Computed values

| Crystal | Space group | Theory | Result |
|---|---|---|---|
| NbTiC2 | #166 | r2SCAN | theoretical density 6.38 g/cc; energy above the convex hull of competing phases 25 meV per atom; cohesive energy 7.41 eV/atom; density of states at the Fermi level 0.29 per eV per atom |
| LaSi2(11-22) surface | #191 | r2SCAN | surface energy 0.75 J/m² |
| CuSi31B16P16 | #5 | r2SCAN | bulk elastic modulus 123 GPa |
| Sc3PtSi3 | Pnma | r2SCAN | bulk elastic modulus 128 GPa |